Simulation summary

Compound & Space group & Case & Theory & Ionization potential [eV] \\
\hline
ordered K0.5Na0.5GeAs & - & (11-20) film, about 8 Å thick, with In for the outermost Na & HSE12s & 3.53 \\
monoclinic Ba2In2O5 (barium indate) & C2/m, No. 12 & (001) face, 11.9 Å film & DFT-PBEsol & 4.87 \\
trigonal Al2Mg2S2Se3 & P-3m1, No. 164 & sheet, 2 layers & rVV10 & 4.89 \\
monoclinic AgS2Y(100) & C2, No. 5 & 16.6 Å film & DFT-PBEsol & 5.95 \\